Task: estimate the DD-PBE0 on r²SCAN geometries result for an extra Cu atom in amorphous Na2Si2O5 (charge 0, mean over cells' lowest sites) (remark: not checked against measurements; a learned potential made the glass; charge or spin leaves the guest in some cells; an electronic state is unsure; this method may prefer other sites).
Answer: E_sol (ref. free Cu atom) -0.31 eV

Q: What does optB86b-vdW on r²SCAN geometries give for interstitial Ge in Ti2N in P42/mnm (remark: not checked against measurements; a lower, disordered structure isn't counted; it pushes an atom of N off its site)?
A: The dissolution energy of Ge, referenced to bulk Ge is 3.29 eV.

Q: What does DD-PBE0 on r²SCAN geometries give for interstitially incorporated Co in amorphous GeSe2 (in charge state +2, E_F = (E_VBM + E_CBM)/2, averaged over the most favourable site per cell) (remark: not checked against measurements; a learned potential made the glass; the guest binds to a flaw of the glass in some cells)?
A: The E_sol (ref. free Co atom) is -3.32 eV.

Task: estimate the r²SCAN+rVV10 on rescaled r²SCAN geometries result for C trapped at a vacancy in Cu in Fm-3m (C next to 5 Cu, including the vacancy's formation, C taken from diamond) (remark: not checked against measurements).
Answer: solution energy without ZPE correction 3.70 eV